DFT results

formula & system & theory & remark & result \\
\hline
amorphous In-Ga-Zn oxide (In:Ga:Zn = 1:1:4) & O atom (bonded to 4 Zn; 2.72 Å from the defect) at interstitial H (charge -1; as a hydroxyl; nearest metals Zn at 2.5 Å, Zn at 2.5 Å, In at 2.7 Å, Zn at 2.7 Å and Zn at 2.8 Å) & r2SCAN meta-GGA & not checked against measurements; a learned potential made the glass; metals trap two of the electrons, and in HSE06 such forms are almost never as stable as charge +1; includes a lasting rearrangement of the glass; without the cell's charged background, about 0.2 eV higher per unit of positive charge; with the core hole its sign may differ & initial-state O 1s core-level shift (CLS) from the mean O binding energy in the defect-free film -0.35 eV; initial-state O 1s core-level shift (CLS) from the same atom's binding energy in the pristine structure -0.26 eV \\
amorphous oxide of In and Zn in the atomic ratio 1:5 & O atom (bonded to 2 In and 2 Zn; 2.89 Å from the defect) at an O vacancy holding two H (charge +2; as one H on metal and a hydroxyl; the missing O was bonded to 2 In and 2 Zn; nearest metals Zn at 1.8 Å, In at 2.4 Å, In at 2.4 Å, Zn at 2.8 Å and Zn at 3.6 Å) & r2SCAN meta-GGA & not checked against measurements; a learned potential made the glass; without the cell's charged background, about 0.2 eV higher per unit of positive charge; with the core hole its sign may differ & initial-state O 1s core-level shift (CLS) from the mean O binding energy in the defect-free film 0.82 eV; initial-state O 1s core-level shift (CLS) from the same atom's binding energy in the pristine structure 0.17 eV \\
In-Ga-Zn oxide (amorphous, 1:3:6 metal atomic ratio) & O atom (bonded to 1 Ga and 3 Zn; 3.09 Å from the defect) at interstitial H (charge +1; as a hydroxyl; nearest metals Ga at 2.4 Å, Zn at 2.6 Å, Zn at 2.6 Å, Ga at 2.8 Å and Zn at 3.1 Å) & r2SCAN meta-GGA & not checked against measurements; a learned potential made the glass; without the cell's charged background, about 0.2 eV higher per unit of positive charge; with the core hole its sign may differ & initial-state O 1s core-level shift (CLS) from the mean O binding energy in the defect-free film 0.93 eV; initial-state O 1s core-level shift (CLS) from the same atom's binding energy in the pristine structure 0.27 eV \\
amorphous Ga-Zn oxide (Ga:Zn = 1:5) & O atom (bonded to 1 Ga and 2 Zn; 2.92 Å from the defect) at an O vacancy holding one H (charge +1; as H on metal; the missing O was bonded to 4 Zn; nearest metals Zn at 1.6 Å, Zn at 2.0 Å, Zn at 2.1 Å, Zn at 2.9 Å and Zn at 3.5 Å) & r2SCAN meta-GGA & not checked against measurements; a learned potential made the glass; without the cell's charged background, about 0.2 eV higher per unit of positive charge; with the core hole its sign may differ & initial-state O 1s core-level shift (CLS) from the mean O binding energy in the defect-free film -0.06 eV; initial-state O 1s core-level shift (CLS) from the same atom's binding energy in the pristine structure 0.16 eV \\
In-Ga-Zn oxide (amorphous, 2:1:1 metal atomic ratio) & O atom (bonded to 1 In, 1 Ga and 2 Zn; 3.90 Å from the defect) at interstitial H (charge -1; as a hydroxyl; nearest metals Zn at 2.6 Å, Ga at 2.7 Å, In at 2.7 Å, In at 2.7 Å and Zn at 3.1 Å) & r2SCAN meta-GGA & not checked against measurements; a learned potential made the glass; it may ionize in a larger cell; metals trap two of the electrons, and in HSE06 such forms are almost never as stable as charge +1; without the cell's charged background, about 0.2 eV higher per unit of positive charge; with the core hole its sign may differ & initial-state O 1s core-level shift (CLS) from the mean O binding energy in the defect-free film -0.24 eV; initial-state O 1s core-level shift (CLS) from the same atom's binding energy in the pristine structure 0.04 eV \\
amorphous oxide of In and Ga in the atomic ratio 1:1 & O atom (bonded to 1 In and 2 Ga; 2.91 Å from the defect) at an O vacancy (charge +2; the missing O was bonded to 3 In and 1 Ga; nearest metals In at 2.4 Å, In at 2.5 Å, Ga at 2.7 Å, In at 2.7 Å and Ga at 3.2 Å) & r2SCAN meta-GGA & not checked against measurements; a learned potential made the glass; the structure isn't a minimum in HSE06; without the cell's charged background, about 0.2 eV higher per unit of positive charge; with the core hole its sign may differ & initial-state O 1s core-level shift (CLS) from the mean O binding energy in the defect-free film 0.93 eV; initial-state O 1s core-level shift (CLS) from the same atom's binding energy in the pristine structure 0.28 eV \\
amorphous oxide of In and Ga in the atomic ratio 3:1 & O atom (bonded to 3 In and 1 Ga; 2.41 Å from the defect) at an O vacancy (charge +2; the missing O was bonded to 3 In and 1 Ga; nearest metals Ga at 2.0 Å, In at 2.3 Å, In at 2.7 Å, In at 2.8 Å and In at 3.1 Å) & r2SCAN meta-GGA & not checked against measurements; a learned potential made the glass; without the cell's charged background, about 0.2 eV higher per unit of positive charge; with the core hole its sign may differ & initial-state O 1s core-level shift (CLS) from the mean O binding energy in the defect-free film 0.58 eV; initial-state O 1s core-level shift (CLS) from the same atom's binding energy in the pristine structure 0.46 eV \\
In-Ga-Zn oxide (amorphous, 5:1:3 metal atomic ratio) & O atom (bonded to 2 In and 2 Zn; 3.79 Å from the defect) at an O vacancy with one H 2.4 Å away (charge -1; as H on metal; the missing O was bonded to 2 In, 1 Ga and 1 Zn; the metals nearest to the vacant site are In at 1.5 Å, In at 1.8 Å, Zn at 2.6 Å, Ga at 2.9 Å and Zn at 3.7 Å) & r2SCAN meta-GGA & not checked against measurements; a learned potential made the glass; it may ionize in a larger cell; metals trap two of the electrons, and in HSE06 such forms are almost never as stable as charge +1; without the cell's charged background, about 0.2 eV higher per unit of positive charge; with the core hole its sign may differ & initial-state O 1s core-level shift (CLS) from the mean O binding energy in the defect-free film 0.31 eV; initial-state O 1s core-level shift (CLS) from the same atom's binding energy in the pristine structure -0.01 eV \\
amorphous oxide of Ga and Zn in the atomic ratio 1:2 & O atom (bonded to 2 Ga and 2 Zn; 3.55 Å from the defect) at an O vacancy (charge 0; the missing O was bonded to 4 Zn; nearest metals Zn at 1.4 Å, Zn at 1.4 Å, Zn at 1.7 Å, Zn at 3.1 Å and Zn at 3.4 Å) & r2SCAN meta-GGA & not checked against measurements; a learned potential made the glass; with the core hole its sign may differ & initial-state O 1s core-level shift (CLS) from the mean O binding energy in the defect-free film 0.01 eV; initial-state O 1s core-level shift (CLS) from the same atom's binding energy in the pristine structure -0.19 eV \\
amorphous oxide of In and Zn in the atomic ratio 2:1 & O atom (bonded to 3 In and 1 Zn; 3.60 Å from the defect) at interstitial H (charge -1; as a hydroxyl; nearest metals Zn at 2.5 Å, Zn at 2.6 Å, In at 2.7 Å, In at 2.8 Å and In at 2.9 Å) & r2SCAN meta-GGA & not checked against measurements; a learned potential made the glass; metals trap two of the electrons, and in HSE06 such forms are almost never as stable as charge +1; includes a lasting rearrangement of the glass; without the cell's charged background, about 0.2 eV higher per unit of positive charge; with the core hole its sign may differ & initial-state O 1s core-level shift (CLS) from the mean O binding energy in the defect-free film -0.10 eV; initial-state O 1s core-level shift (CLS) from the same atom's binding energy in the pristine structure -0.10 eV \\
amorphous In-Ga-Zn oxide (In:Ga:Zn = 3:2:1) & O atom (bonded to 3 In and 1 Zn; 2.55 Å from the defect) at an O vacancy holding one H (charge +1; as H on metal; the missing O was bonded to 2 In and 1 Ga; nearest metals In at 1.9 Å, In at 2.1 Å, Ga at 2.7 Å, Ga at 3.1 Å and Ga at 3.4 Å) & r2SCAN meta-GGA & not checked against measurements; a learned potential made the glass; without the cell's charged background, about 0.2 eV higher per unit of positive charge; with the core hole its sign may differ & initial-state O 1s core-level shift (CLS) from the mean O binding energy in the defect-free film -0.19 eV; initial-state O 1s core-level shift (CLS) from the same atom's binding energy in the pristine structure 0.07 eV \\
amorphous oxide of Ga and Zn in the atomic ratio 5:1 & O atom (bonded to 3 Ga; 2.55 Å from the defect) at an O vacancy holding two H (charge 0; as two H on metals; the missing O was bonded to 3 Ga; nearest metals Ga at 1.7 Å, Ga at 1.9 Å, Ga at 2.3 Å, Ga at 3.3 Å and Ga at 3.4 Å) & r2SCAN meta-GGA & not checked against measurements; a learned potential made the glass; with the core hole its sign may differ & initial-state O 1s core-level shift (CLS) from the mean O binding energy in the defect-free film -0.01 eV; initial-state O 1s core-level shift (CLS) from the same atom's binding energy in the pristine structure -0.03 eV \\
amorphous In-Ga oxide (In:Ga = 1:2) & O atom (bonded to 1 In and 3 Ga; 3.13 Å from the defect) at an O vacancy holding one H (charge +1; as H on metal; the missing O was bonded to 3 Ga; nearest metals Ga at 1.9 Å, Ga at 2.3 Å, Ga at 2.7 Å, Ga at 2.9 Å and Ga at 2.9 Å) & r2SCAN meta-GGA & not checked against measurements; a learned potential made the glass; without the cell's charged background, about 0.2 eV higher per unit of positive charge; with the core hole its sign may differ & initial-state O 1s core-level shift (CLS) from the mean O binding energy in the defect-free film 0.54 eV; initial-state O 1s core-level shift (CLS) from the same atom's binding energy in the pristine structure -0.19 eV \\
amorphous oxide of In and Zn in the atomic ratio 1:2 & O atom (bonded to 1 In and 3 Zn; 2.95 Å from the defect) at an O vacancy holding two H (charge 0; as two H on metals; the missing O was bonded to 2 In and 1 Zn; nearest metals Zn at 1.8 Å, In at 1.9 Å, In at 2.4 Å, In at 3.1 Å and Zn at 3.6 Å) & r2SCAN meta-GGA & not checked against measurements; a learned potential made the glass; with the core hole its sign may differ & initial-state O 1s core-level shift (CLS) from the mean O binding energy in the defect-free film 0.01 eV; initial-state O 1s core-level shift (CLS) from the same atom's binding energy in the pristine structure 0.14 eV \\
amorphous oxide of Ga and Zn in the atomic ratio 2:1 & O atom (bonded to 3 Ga and 1 Zn; 2.69 Å from the defect) at an O vacancy (charge 0; the missing O was bonded to 2 Ga and 1 Zn; nearest metals Ga at 1.4 Å, Ga at 1.5 Å, Zn at 2.1 Å, Zn at 3.1 Å and Ga at 3.1 Å) & r2SCAN meta-GGA & not checked against measurements; a learned potential made the glass; with the core hole its sign may differ & initial-state O 1s core-level shift (CLS) from the mean O binding energy in the defect-free film 0.27 eV; initial-state O 1s core-level shift (CLS) from the same atom's binding energy in the pristine structure -0.15 eV \\
In-Ga-Zn oxide (amorphous, 5:1:6 metal atomic ratio) & O atom (of a hydroxyl; neighbours Zn at 1.96 Å (which has 4 O), Ga at 2.15 Å (5 O), In at 2.31 Å (5 O); H at 0.991 Å; 0.99 Å from the defect) at interstitial H (charge -1; as a hydroxyl; nearest metals Ga at 2.4 Å, In at 2.5 Å, Ga at 2.5 Å, Zn at 2.6 Å and Zn at 2.6 Å) & r2SCAN meta-GGA & not checked against measurements; a learned potential made the glass; it may ionize in a larger cell; metals trap two of the electrons, and in HSE06 such forms are almost never as stable as charge +1; includes a lasting rearrangement of the glass; without the cell's charged background, about 0.2 eV higher per unit of positive charge; with the core hole its sign may differ & initial-state O 1s core-level shift (CLS) from the mean O binding energy in the defect-free film 0.82 eV; initial-state O 1s core-level shift (CLS) from the same atom's binding energy in the pristine structure 0.39 eV \\
In-Ga-Zn oxide (amorphous, 3:1:2 metal atomic ratio) & O atom (bonded to 2 In and 1 Zn; 3.45 Å from the defect) at an O vacancy with one H 4.0 Å away (charge -1; as H on metal; the missing O was bonded to 2 In and 2 Zn; the metals nearest to the vacant site are In at 1.3 Å, In at 1.7 Å, In at 2.8 Å, Zn at 3.8 Å and Ga at 3.8 Å) & r2SCAN meta-GGA & not checked against measurements; a learned potential made the glass; metals trap two of the electrons, and in HSE06 such forms are almost never as stable as charge +1; without the cell's charged background, about 0.2 eV higher per unit of positive charge; with the core hole its sign may differ & initial-state O 1s core-level shift (CLS) from the mean O binding energy in the defect-free film -0.17 eV; initial-state O 1s core-level shift (CLS) from the same atom's binding energy in the pristine structure 0.10 eV \\
amorphous oxide of In and Ga in the atomic ratio 2:1 & O atom (bonded to 1 In and 2 Ga; 2.62 Å from the defect) at an O vacancy holding two H (charge 0; as two H on metals; the missing O was bonded to 1 In and 2 Ga; nearest metals Ga at 2.0 Å, Ga at 2.1 Å, In at 2.4 Å, In at 2.9 Å and Ga at 3.6 Å) & r2SCAN meta-GGA & not checked against measurements; a learned potential made the glass; with the core hole its sign may differ & initial-state O 1s core-level shift (CLS) from the mean O binding energy in the defect-free film 0.61 eV; initial-state O 1s core-level shift (CLS) from the same atom's binding energy in the pristine structure 0.07 eV \\
amorphous oxide of In and Zn in the atomic ratio 1:1 & O atom (bonded to 2 In and 2 Zn; 3.53 Å from the defect) at an O vacancy (charge +2; the missing O was bonded to 3 In and 1 Zn; nearest metals Zn at 1.8 Å, In at 2.5 Å, In at 2.7 Å, In at 2.7 Å and Zn at 3.0 Å) & r2SCAN meta-GGA & not checked against measurements; a learned potential made the glass; includes a lasting rearrangement of the glass; without the cell's charged background, about 0.2 eV higher per unit of positive charge; with the core hole its sign may differ & initial-state O 1s core-level shift (CLS) from the mean O binding energy in the defect-free film 0.17 eV; initial-state O 1s core-level shift (CLS) from the same atom's binding energy in the pristine structure -0.17 eV \\
In-Ga-Zn oxide (amorphous, 10:1:1 metal atomic ratio) & O atom (bonded to 3 In; 3.05 Å from the defect) at an O vacancy holding one H (charge +1; as H on metal; the missing O was bonded to 3 In and 1 Ga; nearest metals Ga at 1.9 Å, In at 2.3 Å, In at 2.5 Å, In at 2.8 Å and In at 3.5 Å) & r2SCAN meta-GGA & not checked against measurements; a learned potential made the glass; without the cell's charged background, about 0.2 eV higher per unit of positive charge; with the core hole its sign may differ & initial-state O 1s core-level shift (CLS) from the mean O binding energy in the defect-free film -0.01 eV; initial-state O 1s core-level shift (CLS) from the same atom's binding energy in the pristine structure 0.29 eV \\
amorphous In-Ga-Zn oxide (In:Ga:Zn = 1:4:1) & O atom (bonded to 2 Ga and 1 Zn; 3.77 Å from the defect) at an O vacancy holding two H (charge +2; as one H on metal and a hydroxyl; the missing O was bonded to 2 Ga and 1 Zn; nearest metals Ga at 1.9 Å, Ga at 2.2 Å, Zn at 2.6 Å, Ga at 3.0 Å and Ga at 3.6 Å) & r2SCAN meta-GGA & not checked against measurements; a learned potential made the glass; without the cell's charged background, about 0.2 eV higher per unit of positive charge; with the core hole its sign may differ & initial-state O 1s core-level shift (CLS) from the mean O binding energy in the defect-free film -0.23 eV; initial-state O 1s core-level shift (CLS) from the same atom's binding energy in the pristine structure 0.02 eV \\
amorphous In-Ga-Zn oxide (In:Ga:Zn = 2:1:3) & O atom (neighbours Ga at 1.90 Å (which has 4 O), Zn at 2.04 Å (4 O), Zn at 2.19 Å (4 O), In at 2.21 Å (5 O); 2.19 Å from the defect) at an O vacancy (charge 0; the missing O was bonded to 3 In and 1 Zn; nearest metals In at 2.2 Å, In at 2.3 Å, Zn at 2.4 Å, Zn at 3.2 Å and Zn at 3.2 Å) & r2SCAN meta-GGA & not checked against measurements; a learned potential made the glass; it may ionize in a larger cell; includes a lasting rearrangement of the glass; with the core hole its sign may differ & initial-state O 1s core-level shift (CLS) from the mean O binding energy in the defect-free film 0.71 eV; initial-state O 1s core-level shift (CLS) from the same atom's binding energy in the pristine structure 0.90 eV \\
Ga2O3 with an amorphous structure & O atom (bonded to 3 Ga; 2.54 Å from the defect) at an O vacancy (charge 0; the missing O was bonded to 4 Ga; nearest metals Ga at 2.0 Å, Ga at 2.1 Å, Ga at 2.3 Å, Ga at 2.3 Å and Ga at 3.1 Å) & r2SCAN meta-GGA & not checked against measurements; a learned potential made the glass; with the core hole its sign may differ & initial-state O 1s core-level shift (CLS) from the mean O binding energy in the defect-free film 0.04 eV; initial-state O 1s core-level shift (CLS) from the same atom's binding energy in the pristine structure 0.45 eV \\
In2O3 with an amorphous structure & O atom (bonded to 3 In; 3.30 Å from the defect) at an O vacancy holding one H (charge +1; as H on metal; the missing O was bonded to 4 In; nearest metals In at 2.3 Å, In at 2.4 Å, In at 2.5 Å, In at 2.6 Å and In at 3.5 Å) & r2SCAN meta-GGA & not checked against measurements; a learned potential made the glass; without the cell's charged background, about 0.2 eV higher per unit of positive charge; with the core hole its sign may differ & initial-state O 1s core-level shift (CLS) from the mean O binding energy in the defect-free film -0.21 eV; initial-state O 1s core-level shift (CLS) from the same atom's binding energy in the pristine structure 0.39 eV \\
In-Ga-Zn oxide (amorphous, 3:1:1 metal atomic ratio) & O atom (bonded to 3 In; 3.56 Å from the defect) at an O vacancy holding one H (charge -1; as H on metal; the missing O was bonded to 3 In and 1 Ga; nearest metals Ga at 1.6 Å, In at 1.8 Å, In at 2.3 Å, In at 2.7 Å and In at 3.4 Å) & r2SCAN meta-GGA & not checked against measurements; a learned potential made the glass; metals trap two of the electrons, and in HSE06 such forms are almost never as stable as charge +1; without the cell's charged background, about 0.2 eV higher per unit of positive charge; with the core hole its sign may differ & initial-state O 1s core-level shift (CLS) from the mean O binding energy in the defect-free film -0.37 eV; initial-state O 1s core-level shift (CLS) from the same atom's binding energy in the pristine structure 0.07 eV \\
amorphous oxide of In and Ga in the atomic ratio 1:5 & O atom (bonded to 3 Ga; 2.57 Å from the defect) at an O vacancy with two H 4.0 and 5.8 Å away (charge +2; as one H on metal and a hydroxyl; the missing O was bonded to 3 Ga; the metals nearest to the vacant site are Ga at 2.1 Å, Ga at 2.2 Å, Ga at 2.6 Å, Ga at 2.8 Å and Ga at 3.0 Å) & r2SCAN meta-GGA & not checked against measurements; a learned potential made the glass; includes a lasting rearrangement of the glass; without the cell's charged background, about 0.2 eV higher per unit of positive charge; with the core hole its sign may differ & initial-state O 1s core-level shift (CLS) from the mean O binding energy in the defect-free film 0.11 eV; initial-state O 1s core-level shift (CLS) from the same atom's binding energy in the pristine structure -0.48 eV \\
In-Ga-Zn oxide (amorphous, 1:3:2 metal atomic ratio) & O atom (bonded to 1 In, 2 Ga and 1 Zn; to 2 Ga and 1 Zn without the defect; 3.28 Å from the defect) at an O vacancy holding one H (charge -1; as H on metal; the missing O was bonded to 2 Ga and 1 Zn; nearest metals Ga at 1.5 Å, Ga at 1.7 Å, Zn at 2.3 Å, Ga at 3.2 Å and Ga at 3.3 Å) & r2SCAN meta-GGA & not checked against measurements; a learned potential made the glass; metals trap two of the electrons, and in HSE06 such forms are almost never as stable as charge +1; without the cell's charged background, about 0.2 eV higher per unit of positive charge; with the core hole its sign may differ & initial-state O 1s core-level shift (CLS) from the mean O binding energy in the defect-free film -0.43 eV; initial-state O 1s core-level shift (CLS) from the same atom's binding energy in the pristine structure -0.27 eV \\
amorphous In-Ga-Zn oxide (In:Ga:Zn = 1:1:2) & O atom (bonded to 1 Ga and 2 Zn; 3.73 Å from the defect) at interstitial H (charge +1; as a hydroxyl; nearest metals Ga at 2.4 Å, Zn at 2.5 Å, Ga at 2.7 Å, Zn at 2.8 Å and In at 2.9 Å) & r2SCAN meta-GGA & not checked against measurements; a learned potential made the glass; without the cell's charged background, about 0.2 eV higher per unit of positive charge; with the core hole its sign may differ & initial-state O 1s core-level shift (CLS) from the mean O binding energy in the defect-free film -0.37 eV; initial-state O 1s core-level shift (CLS) from the same atom's binding energy in the pristine structure 0.10 eV \\
InGaZnO4 with an amorphous structure & O atom (bonded to 2 In and 1 Ga; to 2 In, 1 Ga and 1 Zn without the defect; 2.52 Å from the defect) at an O vacancy with one H 4.1 Å away (charge -1; as H on metal; the missing O was bonded to 2 Ga and 1 Zn; the metals nearest to the vacant site are In at 2.0 Å, In at 2.1 Å, In at 2.4 Å, Ga at 2.8 Å and Ga at 3.5 Å) & r2SCAN meta-GGA & not checked against measurements; a learned potential made the glass; it may ionize in a larger cell; metals trap two of the electrons, and in HSE06 such forms are almost never as stable as charge +1; without the cell's charged background, about 0.2 eV higher per unit of positive charge; with the core hole its sign may differ & initial-state O 1s core-level shift (CLS) from the mean O binding energy in the defect-free film -0.35 eV; initial-state O 1s core-level shift (CLS) from the same atom's binding energy in the pristine structure -0.88 eV \\
In-Ga-Zn oxide (amorphous, 1:2:1 metal atomic ratio) & O atom (bonded to 1 In and 3 Ga; 3.38 Å from the defect) at an O vacancy with one H 2.3 Å away (charge -1; as H on metal; the missing O was bonded to 1 In, 2 Ga and 1 Zn; the metals nearest to the vacant site are Ga at 1.6 Å, In at 1.7 Å, Ga at 2.5 Å, Zn at 2.6 Å and In at 3.7 Å) & r2SCAN meta-GGA & not checked against measurements; a learned potential made the glass; metals trap two of the electrons, and in HSE06 such forms are almost never as stable as charge +1; without the cell's charged background, about 0.2 eV higher per unit of positive charge; with the core hole its sign may differ & initial-state O 1s core-level shift (CLS) from the mean O binding energy in the defect-free film 0.29 eV; initial-state O 1s core-level shift (CLS) from the same atom's binding energy in the pristine structure -0.24 eV \\
In-Ga-Zn oxide (amorphous, 2:3:1 metal atomic ratio) & O atom (bonded to 3 In; 3.32 Å from the defect) at interstitial H (charge -1; as H on metal; nearest metals In at 1.9 Å, In at 1.9 Å, In at 2.8 Å, Ga at 3.0 Å and Ga at 3.1 Å) & r2SCAN meta-GGA & not checked against measurements; a learned potential made the glass; usually not the lowest form at this charge; includes a lasting rearrangement of the glass; without the cell's charged background, about 0.2 eV higher per unit of positive charge; with the core hole its sign may differ & initial-state O 1s core-level shift (CLS) from the mean O binding energy in the defect-free film -0.63 eV; initial-state O 1s core-level shift (CLS) from the same atom's binding energy in the pristine structure -0.01 eV \\
amorphous oxide of In and Zn in the atomic ratio 5:1 & O atom (neighbours In at 2.05 Å (which has 5 O), In at 2.08 Å (5 O), In at 2.09 Å (5 O)), defect-free, quenched sample 4 & r2SCAN meta-GGA & not checked against measurements; a learned potential made the glass & initial-state O 1s core-level shift (CLS) from the mean O binding energy in the defect-free film 0.06 eV \\